Pb2Cd2Sn4TeS7 [#8] by r2SCAN (remark: doubtful: it includes the strain energy of another functional's geometry) → mixing energy relative to PbCdSn2Te4 and PbCdSn2S4 in the Imma structure 6.561 meV/atom
Pb2Cd2Sn4Te7S [#8] by r2SCAN (remark: doubtful: it includes the strain energy of another functional's geometry) → mixing energy relative to PbCdSn2Te4 and PbCdSn2S4 in the Imma structure 10.41 meV/atom